Calculated properties

InAlY3N5 [Imm2] by SevenNet-0 (machine-learned potential) (remark: doubtful: the cell and its end members may not have kept one structure) → ΔE_mix vs. Immm Y3In2N5 and Immm Y3Al2N5 1.170 meV atom⁻¹